formula & symmetry & system & functional & remark & energy relative to the unstrained structure [meV per atom] & average in-plane stress (tensile positive) [GPa] \\
\hline
MgTaCo2 & P4/mmm & +1.6% biaxial strain in the (001) plane, other dimensions held & HISS & doubtful & 6.789 & 4.404 \\
orthorhombic potassium niobate & - & +2.4% (001) biaxial strain & revTPSS & - & 13.61 & 7.088 \\